Calculated properties

* Co in place of Si at the Σ = 5 (310) symmetric tilt grain boundary (tilt axis [001]) in fluorite NiSi₂, one solute per 0.92 nm² of boundary area: RPBE (remark: not checked against measurements) E_seg at the most stable segregation site, relative to a substitutional site in bulk NiSi₂ (negative if bound) -0.10 eV
* Si-site As at the coincidence heterointerface of NiSi₂(111) and cubic (3C) SiC(111) with both surfaces terminated by Si, most compressed Si site substituted (one solute per 1.13 nm²), 9:13 commensurate cells, misorientation 13.9°, SiC strains 2.9% and 2.9%: r²SCAN (remark: not checked against measurements; an idealized interface, with no sites tried inside the SiC) bulk-to-segregation-site energy difference for the solute, substitutional in bulk NiSi₂ as reference (negative = exothermic segregation) 0.58 eV
* As substituting for Si at the coincidence interface of Si-terminated NiSi2(111) with Ta-terminated WC-type TaN(0001), substituting on the most compressed Si site, one solute atom per 0.88 nm², matched at 7:12 surface cells, rotated by 10.9°, TaN strained by -1% and -1%: r²SCAN (remark: not checked against measurements; an idealized interface, with no sites tried inside the TaN) bulk-to-segregation-site energy difference for the solute, substitutional in bulk NiSi₂ as reference (negative = exothermic segregation) 0.20 eV
* Cl-for-Ni substitution at the Si-terminated NiSi₂(111) ∥ N-terminated TiN(111) CSL interface, 0.88 nm² of interface per solute atom, surface cell ratio 7:12, relative rotation 10.9°, residual TiN strain -2.8% / -2.8%: RPBE (remark: not checked against measurements; an idealized interface, with no sites tried inside the TiN) E_seg at the most stable segregation site, relative to a substitutional site in bulk NiSi₂ (negative if bound) -3.44 eV